When Cd5SSeTe3 (space group R3m) (R3m order with 7% unlike pairs) is calculated with hybrid DFT (HSE06) (remark: doubtful: it includes the strain energy of another functional's geometry), the energy relative to the R3m order with 14% unlike pairs is 0.132 meV/atom.